Ru4Ni in Immm, No. 71, (001) slab, 13.1 Å film | r²SCAN | average nearest-neighbour interatomic distance: 2.520 Å | film thickness measured between the outermost atomic centers: 11.46 Å | minimum distance between any two atoms: 2.463 Å
Pt2ZnSi2 in C2/m, No. 12, (110) slab, 8.2 Å film | PBEsol | average nearest-neighbour interatomic distance: 2.403 Å | film thickness measured between the outermost atomic centers: 7.255 Å | minimum distance between any two atoms: 2.331 Å
silver aluminum selenide in R-3m, No. 166, (11-20) slab, 7.4 Å film | r²SCAN | average nearest-neighbour interatomic distance: 2.448 Å | film thickness measured between the outermost atomic centers: 6.966 Å | minimum distance between any two atoms: 2.407 Å
ordered Mg0.2Cd0.6Hg0.2Te in Cm, No. 8, (010) slab, 6.9 Å film | r²SCAN | average nearest-neighbour interatomic distance: 2.780 Å | film thickness measured between the outermost atomic centers: 5.108 Å | minimum distance between any two atoms: 2.735 Å